Crystal	System	Theory	Remark	Result
GaN(0001), with NH2 on three in four of the top Ga atoms and NH3 on the rest	surface N atom (bonded to 3 H and Ga; donating 2 H bonds to N, donating an H bond to O; 0.1 Å below the adsorbate-free surface's top heavy atom) beside reacted acetic acid (split into C2H3O2 (with no bond to the surface) and H (on N)), coverage 0.95 per nm²	r²SCAN ΔSCF on r²SCAN+rVV10 geometries	its lab check passed, but had no case like this; the slab has an unscreened polarization field; the slab's own field lowers the top's lines by roughly 0.2 eV against the substrate's; other products may be lower	N 1s binding energy (referenced to the vacuum level of the adsorbate-free surface, calibrated to one measured line) 403.40 eV; N 1s chemical shift referenced to the substrate's own N 1s line 2.46 eV; initial-state contribution to the N 1s core-level shift relative to the substrate peak 0.92 eV
bare β-Si3N4(0001)	surface N atom (bonded to 2 Si, and to W of the adsorbate; 0.2 Å below the adsorbate-free surface's top heavy atom) beside the adsorbed product of the step WF5* → WF4* + F* (earlier: WF6 dissociates at its bond to F), coverage 0.67 per nm²	r²SCAN ΔSCF on r²SCAN+rVV10 geometries	its lab check passed, but had no case like this; the surface is metastable, as it has a lower form; the product may have lower forms; less sure, as electrons probably drifted into a level that the hole pulls down	N 1s binding energy (referenced to the vacuum level of the adsorbate-free surface, calibrated to one measured line) 403.67 eV; N 1s chemical shift referenced to the substrate's own N 1s line 1.04 eV; core-hole screening contribution to the N 1s BE shift relative to the substrate signal -0.65 eV
clean (100)-oriented TiN surface	surface N atom (bonded to 5 Ti, and to Ti of the adsorbate; 0.1 Å above the adsorbate-free surface's top heavy atom) beside the adsorbed product of the step TiCl4 → TiCl3* + Cl*, coverage 0.86 per nm²	PBEsol ΔSCF on r²SCAN+rVV10 geometries	its lab check passed, but had no case like this; not fully relaxed in its magnetic state; the product may have lower forms	N 1s BE (vs. E$_{F}$, one-point calibration to experiment) 397.69 eV; N 1s chemical shift referenced to the substrate's own N 1s line 0.25 eV
hydroxylated m-HfO$_{2}$(001) slab with 7.6 bridge-bonded OH per nm² of surface	N atom (bonded to 2 C, and to Hf of the surface) of intact adsorbed pyridine, coverage 0.95 per nm²	PBEsol ΔSCF on r²SCAN+rVV10 geometries	its lab check passed, but had no case like this	N 1s binding energy (referenced to the vacuum level of the adsorbate-free surface, calibrated to one measured line) 404.98 eV